Calculated properties

formula & case & functional & remark & result \\
\hline
Si dangling bond (backed by two Si and one O) with added OH near the interface of HfO2 on Si(001) & 0.5 Å into the Si from interface 1, the upper (001) face of Si against HfO2 & r²SCAN & one site in one model; the site was built around H, so may be tight; a lower structure may be missing; not checked against measurements & passivation reaction energy (negative if exothermic) exchanging atoms with O2 molecules and H2 molecules (Fermi level at mid-gap of Si) -4.85 eV; passivation energy with H$_{2}$O, releasing 1/2 H$_{2}$ (negative if exothermic, Fermi level at Si midgap) -2.36 eV \\
SiO$_{2}$ layer on Si(001) & Si dangling bond (backed by three Si, a model of the Pb1 centre) with added OH near the interface, 0.7 Å into the Si from interface 2 & HISS & one site in one model; the site was built around H, so may be tight; a lower structure may be missing; not checked against measurements & passivation reaction energy (negative if exothermic) exchanging atoms with O2 molecules and H2 molecules (Fermi level at mid-gap of Si) -4.48 eV; passivation energy with H$_{2}$O, releasing 1/2 H$_{2}$ (negative if exothermic, Fermi level at Si midgap) -1.72 eV \\
a Si dangling bond (backed by three C) with added OH near the interface of SiO2 on the polar faces of 4H-SiC & 0.8 Å into the 4H-SiC from interface 1, the Si face, (0001), of 4H-SiC against SiO2 & r²SCAN & one site in one model; the site was built around H, so may be tight; a lower structure may be missing; not checked against measurements & passivation reaction energy (negative if exothermic) exchanging atoms with O2 molecules and H2 molecules (Fermi level at mid-gap of 4H-SiC) -4.36 eV; passivation reaction energy (negative if exothermic) from H2O, releasing 1/2 H2 (Fermi level at mid-gap of 4H-SiC) -1.87 eV \\
a Si dangling bond (backed by two Si and one O) with added OH near the interface of HfO2/SiO2 on Si(001) & 0.6 Å into the Si from interface 1, the upper (001) face of Si against SiO2 & HSE & one site in one model; the site was built around H, so may be tight; a lower structure may be missing; not checked against measurements & passivation reaction energy (negative if exothermic) exchanging atoms with O2 molecules and H2 molecules (Fermi level at mid-gap of Si) -4.43 eV; passivation energy with H$_{2}$O, releasing 1/2 H$_{2}$ (negative if exothermic, Fermi level at Si midgap) -1.82 eV \\